DFT results

Within HSE06 hybrid DFT, N at an interstitial site paired with a substitutional Sn impurity in diamond cubic Si in Fd-3m (charge 0, spin 1/2, about Cs symmetry, nucleus: Si with 1 N at 1.76 Å and 3 Si at 2.33 to 2.44 Å, 3.05 Å from the atom with the most spin) (remark: sensitive to the k-mesh; the isotropic part lacks core polarization) is found to have a ²⁹Si A-tensor principal component of least magnitude of -42.1 MHz, an intermediate-magnitude principal value of the ²⁹Si hyperfine tensor of -42.8 MHz and a largest-magnitude principal value of the ²⁹Si hyperfine tensor of -44.5 MHz.